DFT results

Crystal, Symmetry, Case, Method, Remark, Result
Heusler Ni₂TiIn, -, -, DFT-PBEsol, -, bulk modulus 167 GPa
film of body-centered cubic W(100) on cubic CaS(100), -, -, r2SCAN+rVV10 with HSE06 band edges, this method failed a lab check: a barrier's change between two metals on one substrate, electron barrier 0.350 eV; hole barrier 3.05 eV
Pm-3m Pd3Sn(100) on F-43m ZrCoBi(100), -, -, r2SCAN+rVV10 with HSE06 band edges, this method failed a lab check: a barrier's change between two metals on one substrate, electron barrier 0.537 eV; hole barrier 0.759 eV
intermetallic HoNi₄Al(221) slab, #65, ISPIN = 1, DFT (r2SCAN), -, surface energy 2.04 J/m²
Fm-3m NaF(100) on Fm-3m Cs2SnCl6(100), -, -, r2SCAN+rVV10, -, work of separation 0.135 J/m²; shortest distance across 2.94 Å; interface dipole 0.131 eV
MgZr₃N (magnesium zirconium nitride), #63, (011) facet, DFT (r2SCAN), -, surface energy 1.69 J/m²
ZnSi/a-Al₂O₃ interface, -, -, r2SCAN with HSE06 band edges, a learned potential made the glass; doubtful, hole barrier 4.34 eV
cubic SrCl₂(111)/trigonal Er₂O₂Se(0001) stack, -, -, r2SCAN+rVV10, -, work of separation 0.316 J/m²; shortest distance across 2.90 Å; interface dipole 0.0621 eV
Sr₃Cd₂Sb₂F₄, #139, -, r2SCAN+rVV10, -, bulk modulus 55 GPa
Zn0.9375Mg0.0625Se/In0.4375Al0.375Ga0.1875P on GaAs(110), -, -, HSE06+SOC, -, hole barrier from the first layer into the second -0.344 eV; computed first layer's gap 2.37 eV; computed second layer's gap 2.18 eV
"orthorhombic perovskite YScO₃(001) covered by orthorhombic GdScO₃(100), lattice match 4", -, -, r2SCAN+rVV10 with HSE06 band edges, 4f levels left out, valence offset (film less substrate) -0.468 eV; conduction offset (film less substrate) -0.489 eV
a-Al₀.₆La₀.₄O₀.₉₁N₀.₃₉ in contact with 4H-SiC, -, -, DFT (r2SCAN), a learned potential made the glass, insulator density 4.48 g/cm³; insulator's optical permittivity 3.88